crystal  symmetry  system  method  remark  energy of formation [eV/atom]
Cu₂ZrS₃ (copper zirconium sulfide)  P2₁/m  -  r²SCAN+D3(BJ)-ATM+SOC  doubtful: it includes the strain energy of another functional's geometry  -1.00
Cs₄MgAs₂ (cesium magnesium arsenide)  R3̄m  -  HSE06  -  -0.46
Rh₆CoPt₂ intermetallic  C2/m  -  MACE-MPA-0 (machine-learned potential)  -  -0.01
ordered ReS₀.₅Te₁.₅  P1̄  sheet, 1 layer  r²SCAN+D3(BJ)-ATM  -  -0.23
ZrTaW4  P63mc  -  PBEsol  -  -0.01
Cs₂Tl₃IBr₄  Cm  -  optB88-vdW  doubtful: it includes the strain energy of another functional's geometry  -1.54
Zr₂SiGeO₈  I4̄m2  -  PBEsol  -  -2.96
Zr₂NbIn intermetallic  P4/mmm  -  r²SCAN  -  -0.23
Sc₆Sn₂N (scandium tin nitride)  Fm3̄m  -  PBEsol  -  -0.92
Mn₃Pd₇ intermetallic  C2/m  -  HSE06  not the ground state; doubtful: it includes the strain energy of another functional's geometry  -0.55
Cs₄BeAsP  R3m  -  MS2  -  -0.44
Ta₈Pd intermetallic  I4/mmm  -  HSE06  -  -0.13